First-principles data

compound; system; theory; remark; ionization potential (IP) [eV]
Sn₂ScBiSb₂Te₈; 2D sheet; GGA-PBE; doubtful; 5.14
KI; slab model of the (001) surface, ~11 Å thick, outermost K replaced by Cs; GGA-PBEsol; -; 5.03